DFT results

Formula & Space group & Case & Functional & Remark & Result \\
\hline
adsorbed NbCl₅ on the Si₀.₅Ge₀.₅(100)-2×1 surface with singly H-terminated dimers (one H per dimer atom) & - & coverage 0.82 per nm², intact & r²SCAN+rVV10 & not checked against measurements; one random arrangement of the alloy & energy of adsorption, negative when adsorption is favorable -0.78 eV \\
N2 O1 Si2 & Cmc2₁ & nitrogen-on-oxygen antisite defect neighboring the hydrogen interstitial (N(O)–Hᵢ), charge +1, spin 1/2, about Cs symmetry, nucleus: H with 1 N at 1.03 Å, part of the defect, 1.03 Å from the atom with the most spin & PBEsol on HSE06 geometries & - & isotropic hyperfine constant a of the ¹H nucleus -21.8 MHz; ¹H dipolar hyperfine coupling T (A∥ = a_iso + 2T) 13.4 MHz; Voronoi spin population of the atom 0.020 electrons \\
OH-terminated m-ZrO₂(1̄11) (4.5 bridging OH nm⁻²) & - & surface Zr atom (bonded to 6 O, and to S of the adsorbate; 1.2 Å below the adsorbate-free surface's top heavy atom) beside reacted BuSH (split into C4H9S (on Zr) and H (on O)), coverage 0.75 per nm² & r²SCAN on r²SCAN+rVV10 geometries & other products may be lower & Q_Bader of Zr (ground state) 2.62 e; Zr Bader charge (core-hole state, incl. hole charge) 2.60 e \\
AlI₂ adsorbed on the Al/Rh-terminated RhAl(110) surface & - & - & rev-vdW-DF2 & a pose with a barely broken bond is lower; some starts fell apart, so it may be short-lived & net charge of the adsorbed species by Bader analysis 0.53 e; adsorption-induced work function change at a coverage of one adsorbate per 1.01 nm² -0.01 eV; harmonic ν_max of the adsorbate 431 cm^-1 \\
F-terminated bixbyite In₂O₃(111) (3.4 F nm⁻²) & - & reaction In(Me2amd)3* → In vacancy + In(Me2amd)3(g) (Me2amd = N,N'-dimethylacetamidinate) at a top In atom (originally bonded to 3 O and 3 F), 1.78 nm² cell & RPBE//r²SCAN+rVV10 & not checked against measurements; a state may be metastable & desorption energy of the volatile etch product -1.17 eV \\
wurtzite AlN & P63mc & Si on Al's site, charge 0, spin 1/2, about Cs symmetry, nucleus: Al with 4 N at 1.88 to 1.90 Å, 3.15 Å from the atom with the most spin & r²SCAN on HSE06 geometries & this charge is never the stable one & ²⁷Al quadrupolar coupling constant -2.06 MHz; Voronoi spin population of the atom 0.020 electrons \\
perovskite SrTiO3 with 1 W for Ti and 1 Sr vacancy in 8 formula units & - & lowest arrangement found, stress-free, space group R3, pseudocubic axes a ≤ b ≤ c & DFT-PBEsol & the same calculation in r2SCAN+rVV10 missed its lab check; the cell is polar, so this may be a frozen ferroelectric's response; omits the quantum motion that keeps real SrTiO3 non-polar & wavenumber of the soft transverse optical phonon polarised along a 117 cm^-1; soft-mode frequency ω_s in the b direction 117 cm^-1; c-axis soft-mode frequency 117 cm^-1; soft-mode fraction of the ionic dielectric tensor component ε_ion,aa 0.13; fractional soft-mode contribution to ε_ion along b 0.13; relative weight of the soft mode in the phonon part of the permittivity (E ∥ c) 0.13 \\
peroxy linkage formed by self-trapped holes (charge state +2) in an amorphous oxide of In and Ga in the atomic ratio 1:1 & - & on atoms within a few Å of an O site at the top of the valence band, originally bonded to Ga at 1.87 Å, In at 2.04 Å, In at 2.23 Å & HSE06 (relaxed in HSE06) & a learned potential made the glass; not checked against measurements, and a related check on crystals missed; one site in one model; a lower form of another sort isn't counted & U_eff -0.80 eV \\
amorphous InGaZnO₄ with a low mass density of 4.75 g cm⁻³ & - & O atom (bonded to 1 In, 1 Ga and 1 Zn; 3.39 Å from the defect) at interstitial H (charge -1; as a hydroxyl; nearest metals Ga at 2.3 Å, Zn at 2.5 Å, Ga at 2.7 Å, Ga at 2.8 Å and Zn at 3.0 Å) & LAK on r²SCAN geometries & such values missed their lab check; a learned potential made the glass; it may ionize in a larger cell; metals trap two of the electrons, and in HSE06 such forms are almost never as stable as charge +1; includes a lasting rearrangement of the glass & nuclear quadrupole coupling constant C_Q of ¹⁷O 5.05 MHz \\
AlEt3 adsorbed on hydroxylated anatase TiO2(001), with 4.7 terminal OH per nm² & - & coverage 0.78 per nm², intact & r²SCAN+rVV10 & the real surface's reconstruction is left out & net charge of the adsorbed species by Bader partitioning 0.06 e; adsorption-induced vacuum level shift 0.22 eV \\
AlCl₃ adsorption complex on fully NH-terminated TiN(111), the NH sitting in the following N layer positions & - & coverage 1.08 per nm², intact & RPA@PBEsol//r²SCAN+rVV10 & not checked against measurements; an idealized termination; counts from the monomer, though the vapour can be largely dimers; a bond of the surface opens & energy of adsorption, negative when adsorption is favorable -2.10 eV \\
neutral Li atom interacting with a neutral Cs atom in vacuum & - & lowest electronic state found, spin-unrestricted & scalar-relativistic CCSD(T) & unlike r2SCAN's & 2M_S at R = 1 Å 0.00; 2M_S at R = 1.1 Å 0.00; 2M_S at R = 1.2 Å 0.00; 2M_S at R = 1.3 Å 0.00; 2M_S at R = 1.4 Å 0.00; 2M_S at R = 1.5 Å 0.00 \\
the gas-phase reaction InH2(SH) → InH2 + SH & - & - & ωB97M(2)//PBE0-D3(BJ) & not checked against measurements & bond-breaking enthalpy at 298 K 334.1 kJ/mol \\
alpha-quartz SiO₂ & P3₂21 & iron interstitial (Feᵢ), net spin 4 μB at charge 0 and 3 μB at charge -1 & DFT-HSE06 & - & ΔQ (0/-1) 10.50 amu^½ Å; maximum ionic displacement between the 0 and -1 charge states 1.37 Å \\
alpha-Al₂O₃ & R3̄c & oxygen self-interstitial (Oᵢ), charge -2, atom: O with 4 Al at 1.86 to 1.94 Å and 3 O at 2.15 to 2.28 Å, part of the defect & DFT-r2SCAN & - & QTAIM atomic charge of O in the ground state -1.66 e; Δq_Bader(O) relative to the pristine bulk 0.01 e \\
H2 Pd1 Zr2 & I4/mmm & r2SCAN structure & HSE06 + Boltzmann transport with a constant mean free path & the same calculation in r2SCAN missed its lab check & ordinary Hall coefficient R_0 at 295 K in a weak field parallel to a (negative for electron-like carriers) -1.19 ×10⁻¹⁰ m³/C; low-field ordinary Hall coefficient R_H at 295 K for B ∥ c 0.285 ×10⁻¹⁰ m³/C; direction-averaged ordinary low-field Hall coefficient R_H at 295 K (negative for electrons) -0.696 ×10⁻¹⁰ m³/C \\
gas-phase protolysis IrCp(CO)2 + HCOOH → Ir(HCOO)(CO)2 + CpH & - & - & r²SCAN-D4//ωB97X-D3(BJ) & the same calculation in ωB97M-V missed its lab check on activation energies; part of the path wasn't followed, so the barrier may be higher & Δ‡H at 298 K (singlet PES, referenced to separated reactants) 58.3 kJ/mol \\
bare Cu(111) & - & reaction [C2H3O2]* + HfI4 → I* + [C2H3O2]HfI3* at a full inhibitor layer of acetic acid (bound by AcOH → C2H3O2* + ½ H2; 6.7 per nm²), 1.48 nm² cell & rev-vdW-DF2//r²SCAN+rVV10 & not checked against measurements; a product has no bond to the surface, and might desorb & adsorbed-product state energy with respect to the isolated reactants -1.56 eV \\
Si & - & arsenic interstitial (Asᵢ), net spin 0 μB at charge +1 and 1 μB at charge 0 & DFT-r2SCAN & such energies were too low in their lab check & E_em for electron capture at q = +1 (vertical, if radiative) 0.36 eV; E_opt (vertical), hole photoionization to the valence band from charge +1 0.41 eV \\
Σ67 (972)[-111] symmetric tilt grain boundary in fcc Ir & - & - & DFT-r2SCAN & - & minimum Ir-Ir distance 2.39 Å \\
amorphous HfO₂ with 6.7 OH per 100 Å² of surface & - & reaction [C2H5S]* + HfCp(NMe2)3 → NMe2* + [C2H5S]Hf(C5H5)(NMe2)2 (HfCp(NMe2)3 = (cyclopentadienyl)tris(dimethylamido)hafnium) at a full inhibitor layer of ethanethiol (bound by EtSH + OH* → C2H5S* + H2O; 3.3 per nm²), less one molecule per cell,, 1.19 nm² cell, gas at 10 Pa & transition-state theory on HSE06-D3(BJ)//r²SCAN+rVV10 & not checked against measurements; a lower path may exist; from a constrained structure, not a true saddle; one patch of a glass that a learned potential made; the products lie above the transition state; the separated products may be too high; with estimated vibrations & log₁₀ of the net reaction rate per surface site (s⁻¹) at 150 °C, side reactions ignored -5.1; log₁₀ of the net reaction rate per surface site (s⁻¹) at 250 °C, side reactions ignored -4.6; log₁₀ of the net reaction rate per surface site (s⁻¹) at 350 °C, side reactions ignored -5.0 \\
Hf1 O4 Zr1 & Pc & hydrogen interstitial (Hᵢ), net spin 0 μB at charge +1 and 1 μB at charge 0 & DD-r²SCAN & one charge is never the lowest (negative U); such values missed their lab check & vertical absorption energy for exciting an electron from the defect at charge 0 to the conduction band 1.96 eV \\
RhCl(CO)₂ + SiH₂Cl₂ → Rh(SiHCl₂)(CO)₂ + HCl (silylation, gas phase) & - & - & CCSD(T)//ωB97X-D3(BJ) & not checked against measurements; a lower saddle may exist; its basis overbinds saddles with such heavy atoms, so the barrier is probably too low & ΔH_TS (298 K, singlet, step 2 of 2, vs. separated reactants) -3.0 kJ/mol \\
C at the Σ5 (210)[001] symmetric tilt grain boundary in fcc Rh & - & 1.24 solute atoms per nm² & DFT-r2SCAN & this method missed its lab check & ΔE_seg of the lowest-energy segregation site vs. the most stable bulk Rh site (negative = favourable) -1.05 eV \\
gaseous YFCl2 & - & name: dichlorofluoroyttrium & binary-encounter-Bethe (BEB) theory on Hartree-Fock orbitals with an ωB97M-V threshold & not checked against measurements; Hartree-Fock's electronic state may differ from DFT's & ionization rate constant K_iz for Maxwellian electrons at T_e = 2 eV 1.6e-16 m³/s; ionization rate constant K_iz for Maxwellian electrons at T_e = 3 eV 1.7e-15 m³/s; ionization rate constant K_iz for Maxwellian electrons at T_e = 5 eV 1.3e-14 m³/s; ionization rate constant K_iz for Maxwellian electrons at T_e = 10 eV 7.2e-14 m³/s \\
tBuNH2 adsorbed on bare cubic TaN(100), distorted & - & coverage 0.65 per nm², intact & vdW-DF2 & the thin slab distorts; the surface is metastable, as it has a lower form & shortest bond from adsorbate N to surface Ta 2.40 Å \\
the reaction Ru(dmpd)2* → Ru(CH3C(CH)CHC(CH2)CH3)(dmpd)* + H* on Ru(0001) precovered with 5.0 H per nm² & - & 1.59 nm² cell, dmpd: 2,4-dimethylpentadienyl & RPBE//rev-vdW-DF2 & the search may have missed a lower arrangement of the layer; the barrier may be too low, as DFT didn't follow the whole path; no saddle, as the path falls straight to the products; the reactant is unbound in this method, so this means little & E_max(proposed path) − E(adsorbed reactant) 0.84 eV \\
Au & - & substitutional molybdenum impurity (MoAu) & DFT-r2SCAN & - & solute local moment 2.5 μB; ΔM_tot (defective minus pristine cell) 3.4 μB \\
anatase TiO2 with 1 Be for Ti and 1 interstitial Be in 8 formula units & - & lowest arrangement found, stress-free, space group P1, the ideal anatase cell's axes a ≤ b & PBEsol on r²SCAN+rVV10 geometries & this method missed its lab check & clamped-ion permittivity ε_∞,a 6.16; clamped-ion permittivity along the b axis 6.38; high-frequency relative permittivity parallel to the c axis 5.54 \\
GaN (P63mc) with Si on 2.08% of the Ga sites (9.2×10²⁰ cm⁻³) & - & periodic array of neutral dopants, at the undoped r2SCAN lattice, no spin-orbit coupling & TASK on r²SCAN geometries & the same calculation in HSE06 missed its lab check & computed ΔE_g (undoped host, same electron density, jellium background) -0.034 eV; upward shift of the absorption onset energy (pristine host, same electron density, uniform neutralising background) 1.285 eV; optical effective mass of the undoped host with the same number of electrons added in a jellium background 0.405 m₀; unscreened plasma energy ħω_p of the undoped host at the same electron density in jellium 1.76 eV \\
alpha-SnO & P4/nmm & phosphorus substitutional on tin (PSn), with the pure elements as reservoirs & rev-vdW-DF2 with HSE06 band edges & an unsure finite-size correction; not checked against measurements & ΔH_f (E_F = E_VBM + E_g/2) 0.92 eV; thermodynamically stable charge state at E_F = E_VBM + E_g/2 1 e \\
amorphous In-Ga-Zn oxide (In:Ga:Zn = 3:1:1) & - & In atom (neighbours O at 2.05, 2.14, 2.19 and 2.30 Å; nearest metal Zn at 3.01 Å; 2.12 Å from the defect) with the most spin in its sphere at an O vacancy (charge +1; the missing O was bonded to 4 In; nearest metals In at 2.1 Å, In at 2.2 Å, In at 2.5 Å, In at 2.6 Å and In at 3.6 Å) & LAK on r²SCAN geometries & a learned potential made the glass; the structure isn't a minimum in HSE06; this form is never the stable one in HSE06 & s-projected atomic spin population (PAW sphere) 0.071 electrons; spin-up minus spin-down p occupancy of the atom's PAW sphere 0.074 electrons; d component of the site-projected spin magnetisation (PAW sphere) 0.008 electrons \\